Calculated properties

crystal  symmetry  method  formation energy [eV/atom]  observed
Td-WSe2  Pmn2_1  PBE+D3(BJ)  -0.45  WSe2 (P63/mmc): formation enthalpy -190.2 kJ/mol, or -0.6571 eV/atom (298.15 K, third-law evaluation of vapour pressures at 1173-1423 K, uncertainty 10 kJ/mol, Knudsen effusion)
TiNbN2  R-3m  r²SCAN  -1.55  -
zinc-blende ZrC  F-43m  r2SCAN+rVV10  -0.43  ZrC (Fm-3m): formation enthalpy -47.7 kcal/mol (298 K)
PdCo3  Cmmm  RPBE  0.10  -